CaLaPd2 [Amm2] | r2SCAN meta-GGA | average Ca Bader charge 1.35 e | average La Bader charge 1.40 e | average Pd Bader charge -1.37 e
V2FeNi6 [C2/m] | r2SCAN meta-GGA | average V Bader charge 1.06 e | average Fe Bader charge 0.02 e | average Ni Bader charge -0.36 e
Y2Zn2Al3 [Cmcm] | r2SCAN meta-GGA | average Y Bader charge 1.56 e | average Zn Bader charge -1.02 e
Li2CaMnCl6 [R3] | r2SCAN+U | average Li Bader charge 0.92 e | average Ca Bader charge 1.60 e | average Mn Bader charge 1.48 e | average Cl Bader charge -0.82 e
Ra2MgTeO6 [Fm-3m] | r2SCAN meta-GGA | average Ra Bader charge 1.62 e | average Mg Bader charge 1.78 e | average Te Bader charge 3.35 e | average O Bader charge -1.40 e
La4Rh2Pd5 [P2/m] | r2SCAN meta-GGA | average La Bader charge 1.48 e | average Rh Bader charge -1.00 e | average Pd Bader charge -0.79 e
LaMg2Bi2 [P-3m1] | r2SCAN+rVV10 | average La Bader charge 1.42 e | average Mg Bader charge 1.51 e | average Bi Bader charge -2.22 e
C9H3Co2FO6 [C2/c] | r2SCAN+rVV10 | average Co Bader charge 1.48 e | average H Bader charge 0.10 e | average C Bader charge 0.57 e | average O Bader charge -1.26 e | average F Bader charge -0.79 e
NiIrAs6 [C2/m] | r2SCAN meta-GGA | average Ni Bader charge 0.13 e | average Ir Bader charge -0.28 e | average As Bader charge 0.02 e
ScPtZn3 [Pm-3m] | r2SCAN meta-GGA | average Sc Bader charge 1.57 e | average Pt Bader charge -1.50 e | average Zn Bader charge -0.02 e
Li6CoBr6Cl2 [R-3m] | r2SCAN+U | average Li Bader charge 0.91 e | average Co Bader charge 1.14 e | average Br Bader charge -0.80 e | average Cl Bader charge -0.93 e
CdGa4Bi4S [R3m] | r2SCAN+rVV10 | average Cd Bader charge 0.74 e | average Ga Bader charge 0.34 e | average Bi Bader charge -0.29 e | average S Bader charge -0.94 e
KNaCe2S4 [Imma] | r2SCAN+rVV10 | average K Bader charge 0.79 e | average Na Bader charge 0.88 e | average Ce Bader charge 1.88 e | average S Bader charge -1.36 e
PdSnBi [F-43m] | r2SCAN+rVV10 | average Pd Bader charge -0.64 e | average Sn Bader charge 0.36 e | average Bi Bader charge 0.27 e
Fe3Pd4Au [Pmma] | r2SCAN meta-GGA | average Fe Bader charge 0.67 e | average Pd Bader charge -0.40 e | average Au Bader charge -0.44 e
Hf2TiNiCu2Al3 [Amm2] | r2SCAN meta-GGA | average Hf Bader charge 1.48 e | average Ti Bader charge 1.36 e | average Ni Bader charge -3.16 e | average Cu Bader charge -2.37 e | average Al Bader charge 1.19 e
YBCO-247 (Ba4Y2Cu7O15) | r2SCAN meta-GGA | average Ba Bader charge 1.56 e | average Y Bader charge 2.24 e | average Cu Bader charge 1.11 e | average O Bader charge -1.23 e
YMgPd2 [Fm-3m] | r2SCAN meta-GGA | average Y Bader charge 1.71 e | average Mg Bader charge 1.53 e | average Pd Bader charge -1.62 e
Rb3NaCo2Cl8 [P-3m1] | r2SCAN+U+rVV10 | average Rb Bader charge 0.89 e | average Na Bader charge 0.88 e | average Co Bader charge 1.22 e | average Cl Bader charge -0.75 e
Sc4Pd2Pt [R-3m] | r2SCAN meta-GGA | average Sc Bader charge 1.55 e | average Pd Bader charge -2.09 e | average Pt Bader charge -2.04 e
SrCaAg4In2 [R-3m] | r2SCAN meta-GGA | average Sr Bader charge 1.39 e | average Ca Bader charge 1.39 e | average Ag Bader charge -0.66 e | average In Bader charge -0.07 e
Pd3Ag [Cmmm] | r2SCAN meta-GGA | average Pd Bader charge -0.05 e | average Ag Bader charge 0.16 e
K3Y2PuSe6 [C2/m] | r2SCAN+rVV10 | average K Bader charge 0.80 e | average Y Bader charge 1.98 e | average Pu Bader charge 1.75 e | average Se Bader charge -1.35 e
La4Co3RuSi4 [P-4m2] | r2SCAN meta-GGA | average La Bader charge 1.21 e | average Co Bader charge -0.51 e | average Ru Bader charge -1.21 e | average Si Bader charge -0.52 e
MgCrPuO6 [P-31c] | r2SCAN+U | average Mg Bader charge 1.76 e | average Cr Bader charge 1.98 e | average Pu Bader charge 2.78 e | average O Bader charge -1.09 e
Hf2InB [P63/mmc] | r2SCAN meta-GGA | average Hf Bader charge 1.56 e | average In Bader charge -0.90 e | average B Bader charge -2.23 e
YAu11Ga [C2/m] | r2SCAN meta-GGA | average Y Bader charge 1.96 e | average Au Bader charge -0.25 e | average Ga Bader charge 0.78 e
KPbInBr6 [P-31c] | r2SCAN+rVV10 | average K Bader charge 0.86 e | average Pb Bader charge 1.21 e | average In Bader charge 1.55 e | average Br Bader charge -0.60 e
Nb4CS5 [C2/m] | r2SCAN meta-GGA | average Nb Bader charge 1.71 e | average C Bader charge -1.96 e | average S Bader charge -0.98 e
CoRuGa2 [P4/mmm] | r2SCAN meta-GGA | average Co Bader charge -0.25 e | average Ru Bader charge -0.63 e | average Ga Bader charge 0.44 e
SnGe2Se3 [P3m1] | r2SCAN+rVV10 | average Sn Bader charge 0.88 e | average Ge Bader charge 0.69 e | average Se Bader charge -0.75 e
Ta2TeO8 [C2/m] | r2SCAN meta-GGA | average Ta Bader charge 2.99 e | average Te Bader charge 3.65 e | average O Bader charge -1.20 e